DFT results

- LiSnGaF6 [P312]: DFT-PBEsol m_h* (harmonic average over directions) 1.024 m₀, VRH shear modulus G 23.03 GPa, modulus of elasticity (Hill average) 61.55 GPa, elastic stiffness c11 93.03 GPa, elastic stiffness c12 46.37 GPa
- Cd3Zn4S6Se [No. 160]: DFT-PBEsol m_h* (harmonic average over directions) 0.374 m₀, VRH shear modulus G 24.44 GPa, modulus of elasticity (Hill average) 65.40 GPa, elastic stiffness c11 103.5 GPa, elastic stiffness c12 48.31 GPa
- Pb4GeS3Se2 [I4mm]: TASK m_h* (harmonic average over directions) 0.346 m₀
- CsBiSeS [Cm]: OFR2 m_h* (harmonic average over directions) 1.634 m₀
- CdZn3S3Te [No. 8]: DFT-PBEsol (remark: doubtful: the gap is so narrow that the bands may be inverted) m_h* (harmonic average over directions) 0.434 m₀
- Pb2BiSbSe5 [No. 8]: MS-B86bl (remark: doubtful) m_h* (harmonic average over directions) 0.196 m₀
- MgCdHg2S4 [No. 6]: AM05 m_h* (harmonic average over directions) 0.296 m₀
- KInCl4 [I-4]: DFT (LDA) m_h* (harmonic average over directions) 1.237 m₀
- Na2ZnGeS3Te [No. 8]: DFT-r2SCAN m_h* (harmonic average over directions) 0.875 m₀
- Ca4Zn2SbAsBi2 [No. 8]: AM05 (remark: doubtful: the gap is so narrow that the bands may be inverted) m_h* (harmonic average over directions) 0.115 m₀
- Ga2ZnSnN4 [No. 6]: DFT-PBEsol (remark: doubtful: the gap is so narrow that the bands may be inverted) m_h* (harmonic average over directions) 0.178 m₀
- Zn2PBr [No. 115]: DFT-PBEsol (remark: doubtful) m_h* (harmonic average over directions) 0.479 m₀
- CaPbHf2O6 [No. 44]: MVS m_h* (harmonic average over directions) 1.468 m₀
- Si6SnC2Ge3 [No. 42]: MS-PBEl m_h* (harmonic average over directions) 0.379 m₀
- TaRuP [F-43m]: DFT (LDA) m_h* (harmonic average over directions) 0.628 m₀
- Ga4Te5S [No. 8]: WC m_h* (harmonic average over directions) 0.281 m₀
- Cd2HgZnS4 [No. 8]: DFT-r2SCAN m_h* (harmonic average over directions) 0.326 m₀
- LaTeF [No. 194]: MN12-L m_h* (harmonic average over directions) 0.456 m₀
- CuCdAlSe3 [No. 8]: TASK (remark: doubtful) m_h* (harmonic average over directions) 0.891 m₀
- Cd2SnSeS3 [No. 8]: TASK m_h* (harmonic average over directions) 0.857 m₀
- Zn2Cd3S3Te2 [C2]: MVS m_h* (harmonic average over directions) 0.458 m₀
- TiSiO4 [No. 82]: WC (remark: doubtful) m_h* (harmonic average over directions) 1.525 m₀
- YCuSnS3 [No. 11]: DFT-PBEsol m_h* (harmonic average over directions) 0.676 m₀
- Mg2HgN2 [No. 12]: DFT-PBEsol (remark: doubtful) m_h* (harmonic average over directions) 1.292 m₀
- CsAlC2O6 [No. 148]: DFT-r2SCAN (remark: doubtful) m_h* (harmonic average over directions) 4.226 m₀
- Ba3Hf2SnO9 [No. 164]: LDA+U (remark: doubtful) m_h* (harmonic average over directions) 1.167 m₀
- ScBi2O4Br [No. 123]: WC m_h* (harmonic average over directions) 0.830 m₀
- Ag2InGaO4 [No. 166], 1 + 1 superlattice: r²SCAN+D3(BJ) m_h* (harmonic average over directions) 0.789 m₀
- CsNaHgS2 [No. 119]: WC m_h* (harmonic average over directions) 0.455 m₀, VRH shear modulus G 12.75 GPa, modulus of elasticity (Hill average) 32.41 GPa, elastic stiffness c11 53.92 GPa, elastic stiffness c12 12.66 GPa
- HfZrTiS6 [No. 156]: rVV10 m_h* (harmonic average over directions) 0.657 m₀
- NaAgSe [No. 216]: TASK m_h* (harmonic average over directions) 0.390 m₀
- BeSiSb2 [No. 122]: DFT-r2SCAN m_h* (harmonic average over directions) 0.170 m₀, VRH shear modulus G 44.58 GPa, modulus of elasticity (Hill average) 108.0 GPa, elastic stiffness c11 106.5 GPa, elastic stiffness c12 40.98 GPa